According to r2SCAN+U, Mg₂FePtO₆ (space group No. 146) has a site moments (Fe) of 3.87 μB and a site moments (Pt) of -0.22 μB.
According to DFT (r2SCAN), NiPd5Zn2 (space group Pbam) has a site moments (Ni) of 1.18 μB.
According to DFT (r2SCAN), V₂NiPd₆ (space group No. 69) has a site moments (V) of 1.34 μB and a site moments (Ni) of -0.34 μB.
At the DFT (r2SCAN) level, HfCoIr (space group No. 74) shows a site moments (Hf) of -0.06 μB, a site moments (Co) of 1.72 μB and a site moments (Ir) of 0.22 μB.
At the r2SCAN+U level, NaLiUBr₆ (space group No. 163) shows a site moments (U) of 1.96 μB.
According to DFT (r2SCAN), ScMg₂ (space group No. 191) has a site moments (Sc) of 0.30 μB.
According to DFT (r2SCAN), BaPtPuO6 (space group P-31c) has a site moments (Pu) of 2.15 μB and a site moments (O) of -0.08 μB.
At the DFT (r2SCAN) level, Sc₂FePd₉ (space group No. 123) shows a site moments (Sc) of -0.03 μB and a site moments (Fe) of 3.60 μB.
According to DFT (r2SCAN), Rb₂U₃NpO₁₂ (space group No. 166) has a site moments (U) of 0.60 μB and a site moments (Np) of -1.03 μB.
According to r2SCAN+rVV10, CdInPuCl₆ (space group No. 163) has a site moments (Pu) of 4.71 μB.
At the r2SCAN+U level, LiMnFeO₄ (space group No. 74) shows a site moments (Mn) of -2.65 μB and a site moments (Fe) of 3.98 μB.
At the DFT (r2SCAN) level, MoCr₃ (space group No. 225) shows a site moments (Mo) of -0.97 μB.
At the DFT (r2SCAN) level, CsTlTcF₆ (space group No. 102) shows a site moments (Tc) of 1.73 μB.
According to DFT (r2SCAN), CaNiIr (space group No. 74) has a site moments (Ni) of 0.15 μB and a site moments (Ir) of 0.09 μB.
According to DFT (r2SCAN), WFeNi₁₄ (space group No. 123) has a site moments (W) of -0.03 μB and a site moments (Fe) of 3.29 μB.
According to r2SCAN+rVV10, C₂H₁₂F₆N₂O₆P₂U₂ (space group No. 2) has a site moments (U) of 1.65 μB.